{"compound": "amorphous Se-Sb-As-Si (31 at.% Sb, 6 at.% As and 6 at.% Si, balance Se)", "method": "r2SCAN meta-GGA", "remark": "a learned potential made the glass", "static k value": 20.4}
{"compound": "amorphous Se-As-S-Si (29 at.% As, 23 at.% S and 12 at.% Si, balance Se)", "method": "r2SCAN meta-GGA", "remark": "a learned potential made the glass", "static k value": 7.63}
{"compound": "amorphous boron zinc oxide (B₀.₆₁Zn₀.₃₉O₁.₃₀₅)", "method": "r2SCAN meta-GGA", "remark": "a learned potential made the glass", "static k value": 7.29}
{"compound": "melt-quenched amorphous 34.2La₂O₃-30.9TiO₂-28.2ZrO₂-6.7SrO (mol%)", "method": "r2SCAN meta-GGA", "remark": "a learned potential made the glass", "static k value": 23.8}
{"compound": "amorphous Si47N26C16H11 at 2.764 g/cm³", "method": "r2SCAN meta-GGA", "remark": "a learned potential made the glass", "static k value": 10.6}
{"compound": "amorphous Si-Na-O (cation ratio Si:Na = 84:16)", "method": "r2SCAN meta-GGA", "remark": "a learned potential made the glass", "static k value": 4.32}
{"compound": "amorphous As-S-Se-Si (27 at.% S, 27 at.% Se and 16 at.% Si, balance As)", "method": "r2SCAN meta-GGA", "remark": "a learned potential made the glass", "static k value": 7.32}
{"compound": "amorphous indium aluminum tin zinc oxide (In₀.₆₁Al₀.₁₇Sn₀.₁₃Zn₀.₀₉O₁.₅₂)", "method": "r2SCAN meta-GGA", "remark": "a learned potential made the glass", "static k value": 15.0}
{"compound": "amorphous silicon boron zirconium oxide (Si₀.₆₈B₀.₁₆Zr₀.₁₆O₁.₉₂)", "method": "r2SCAN meta-GGA", "remark": "a learned potential made the glass", "static k value": 4.98}
{"compound": "amorphous As-Te-Ge (34 at.% Te and 16 at.% Ge, balance As)", "method": "r2SCAN meta-GGA", "remark": "a learned potential made the glass", "static k value": 21.4}
{"compound": "amorphous Si28Ge5Te45S22", "method": "r2SCAN meta-GGA", "remark": "a learned potential made the glass", "static k value": 9.66}
{"compound": "amorphous In-Sn-Si-O (cation ratio In:Sn:Si = 79:15:6)", "method": "r2SCAN meta-GGA", "remark": "a learned potential made the glass", "static k value": 15.4}
{"compound": "amorphous As40Ge11Te49", "method": "r2SCAN meta-GGA", "remark": "a learned potential made the glass", "static k value": 19.7}
{"compound": "amorphous HfLaON (19.5 at.% Hf, 19.5 at.% La, 47 at.% O and 14 at.% N)", "method": "r2SCAN meta-GGA", "remark": "a learned potential made the glass", "static k value": 23.0}
{"compound": "amorphous Si54B35Al11 oxide", "method": "r2SCAN meta-GGA", "remark": "a learned potential made the glass", "static k value": 3.82}
{"compound": "amorphous Te-Ge-Si-Se (29 at.% Ge, 24 at.% Si and 16 at.% Se, balance Te)", "method": "r2SCAN meta-GGA", "remark": "a learned potential made the glass", "static k value": 17.6}
{"compound": "amorphous Si53Ca47 oxide", "method": "r2SCAN meta-GGA", "remark": "a learned potential made the glass", "static k value": 8.79}
{"compound": "amorphous Ti67Nb27Ta6 oxide", "method": "r2SCAN meta-GGA", "remark": "a learned potential made the glass", "static k value": 26.6}
{"compound": "amorphous Zr41Si28Hf23Y8 oxide", "method": "r2SCAN meta-GGA", "remark": "a learned potential made the glass", "static k value": 14.7}
{"compound": "amorphous AlZrHfON (24 at.% Al, 9.3 at.% Zr, 8.9 at.% Hf, 28.9 at.% O and 28.9 at.% N)", "method": "r2SCAN meta-GGA", "remark": "a learned potential made the glass", "static k value": 19.3}
{"compound": "amorphous Hf91Al9 oxynitride with 23% N", "method": "r2SCAN meta-GGA", "remark": "a learned potential made the glass", "static k value": 20.5}
{"compound": "amorphous Sb-S (49 at.% S, balance Sb)", "method": "r2SCAN meta-GGA", "remark": "a learned potential made the glass", "static k value": 26.2}
{"compound": "amorphous SiMgON (30.7 at.% Si, 9.7 at.% Mg, 37 at.% O and 22.7 at.% N)", "method": "r2SCAN meta-GGA", "remark": "a learned potential made the glass", "static k value": 7.55}
{"compound": "amorphous silicon yttrium aluminum titanium oxide (Si₀.₅₇Y₀.₁₇Al₀.₁₄Ti₀.₁₂O₁.₈₄₅)", "method": "r2SCAN meta-GGA", "remark": "a learned potential made the glass", "static k value": 7.32}
{"compound": "melt-quenched amorphous 56.2Ta₂O₅-43.8TeO₂ (mol%)", "method": "r2SCAN meta-GGA", "remark": "a learned potential made the glass", "static k value": 20.4}
{"compound": "amorphous Te-Si-Ge (37 at.% Si and 10 at.% Ge, balance Te)", "method": "r2SCAN meta-GGA", "remark": "a learned potential made the glass", "static k value": 12.0}
{"compound": "amorphous Al85Hf15 oxide", "method": "r2SCAN meta-GGA", "remark": "a learned potential made the glass", "static k value": 10.7}
{"compound": "amorphous boron silicon magnesium oxide (B₀.₆₃Si₀.₂Mg₀.₁₇O₁.₅₁₅)", "method": "r2SCAN meta-GGA", "remark": "a learned potential made the glass", "static k value": 4.44}
{"compound": "amorphous Se-Te-Ge (38 at.% Te and 20 at.% Ge, balance Se)", "method": "r2SCAN meta-GGA", "remark": "a learned potential made the glass", "static k value": 18.0}
{"compound": "amorphous Si70Mg30 oxynitride with 19% N", "method": "r2SCAN meta-GGA", "remark": "a learned potential made the glass", "static k value": 6.46}
{"compound": "amorphous Ge5S71Se19Te5", "method": "r2SCAN meta-GGA", "remark": "a learned potential made the glass", "static k value": 5.92}
{"compound": "amorphous Hf/Ge-doped ZrO₂ (11 cation % Hf and 8 cation % Ge)", "method": "r2SCAN meta-GGA", "remark": "a learned potential made the glass", "static k value": 22.2}